interstitial H at the interfaces of Si<sub>3</sub>N<sub>4</sub> on both polar surfaces of GaN (2.5 Å deep in a-Si<sub>3</sub>N<sub>4</sub> from interface 2 with the (000-1) N face of GaN, coordination 1 N (q = +1), 1 Si (q = -1)) was studied in DFT-HSE06 (remark: one site in one model; one charge is only metastable; the H stays a proton, with its electrons on the stack's own atoms; this method missed its lab check), where its transition level above valence band of GaN (+1/0) equals 4.11 eV, its transition level below conduction band of GaN (+1/0) equals -0.90 eV, its transition level above valence band of amorphous Si3N4 (+1/0) equals 3.76 eV and its transition level below conduction band of amorphous Si3N4 (+1/0) equals 0.69 eV.